reaction cymene* + O* → cyclo[C(CH(CH2)(CH3))CHCHC(CH3)CHCH]* + OH* on Ru(10-15), cymene: p-cymene
functional: rev-vdW-DF2
remark: not checked against measurements
reaction energy with each species adsorbed separately: 0.00 eV

MoOF4* + H* -> MoOF3* + HF* on Mo (110)
functional: optB88-vdW//rev-vdW-DF2
remark: this method puts whole depositions too far uphill
reaction energy with each species adsorbed separately: 1.13 eV